compound  space group  case  method  result
VPdAu  C2/c  -  PBEsol+DMFT  largest lasting moment of a d shell in the paramagnet 0.793 μB; largest instantaneous moment of a d shell 2.179 μB; mass enhancement of the quasiparticles 1.687
monoclinic Cd2Fe7MnTa2  Pm, monoclinic  -  PBEsol+DMFT  largest lasting moment of a d shell in the paramagnet 1.461 μB; largest instantaneous moment of a d shell 2.417 μB; mass enhancement of the quasiparticles 2.445
Nb2WSi6  C222  -  PBEsol+DMFT  largest lasting moment of a d shell in the paramagnet 0.079 μB; largest instantaneous moment of a d shell 1.708 μB
trigonal ordered WVS2.5Te1.5  P3m1, trigonal  antimony atom occupying a tungsten lattice site (next to 6 Te), on 1 of 6 sublattice sites  PBEsol+DMFT  largest lasting moment of a d shell in the paramagnet 0.618 μB; largest instantaneous moment of a d shell 1.920 μB
trigonal CoFeAs  P31m, trigonal  -  PBEsol+DMFT  largest lasting moment of a d shell in the paramagnet 1.850 μB; largest instantaneous moment of a d shell 2.340 μB
Ni  Fm-3m  -  PBEsol+DMFT  largest lasting moment of a d shell in the paramagnet 0.319 μB; largest instantaneous moment of a d shell 1.039 μB
Mn4Co3Ni  I4/mmm  -  PBEsol+DMFT  largest lasting moment of a d shell in the paramagnet 3.361 μB; largest instantaneous moment of a d shell 3.558 μB
Ni2PdPt  -  slab cut parallel to the (11-20) plane, thickness ~8 Å, Zn replacing the outermost Pd atoms  PBEsol+DMFT  largest lasting moment of a d shell in the paramagnet 0.748 μB; largest instantaneous moment of a d shell 1.042 μB; mass enhancement of the quasiparticles 2.869
NiAg2CuO4  P2/m  -  PBEsol+DMFT  largest lasting moment of a d shell in the paramagnet 1.798 μB; largest instantaneous moment of a d shell 1.852 μB
cubic Co6Sc2B  Fm-3m, cubic  -  PBEsol+DMFT  largest lasting moment of a d shell in the paramagnet 0.309 μB; largest instantaneous moment of a d shell 1.441 μB
B2 PdMn  -  lithium atom occupying a palladium lattice site, on 1 of 16 sublattice sites  PBEsol+DMFT  largest lasting moment of a d shell in the paramagnet 3.899 μB; largest instantaneous moment of a d shell 3.984 μB
tetragonal Pd3CrTi4  P4/mmm, tetragonal  -  PBEsol+DMFT  largest lasting moment of a d shell in the paramagnet 0.405 μB; largest instantaneous moment of a d shell 1.965 μB; mass enhancement of the quasiparticles 1.300
tetragonal Ga2Ti2Y(100)  I4/mmm, tetragonal  t_film = 6.0 Å  PBEsol+DMFT  largest lasting moment of a d shell in the paramagnet 0.956 μB; largest instantaneous moment of a d shell 1.875 μB; mass enhancement of the quasiparticles 1.531
MnAl  -  (100) film, about 8 Å thick (on the ordered crystal's own axes), with Sn for the outermost Al  PBEsol+DMFT  largest lasting moment of a d shell in the paramagnet 2.820 μB; largest instantaneous moment of a d shell 3.144 μB
Heusler Co2MnGa  Fm-3m  Cr substituting for Co, 1 in 16  PBEsol+DMFT  largest lasting moment of a d shell in the paramagnet 3.290 μB; largest instantaneous moment of a d shell 3.503 μB
cubic Mn4TiSc  F-43m, cubic  hafnium atom occupying a scandium lattice site, on 1 of 4 sublattice sites  PBEsol+DMFT  largest lasting moment of a d shell in the paramagnet 0.818 μB; largest instantaneous moment of a d shell 2.210 μB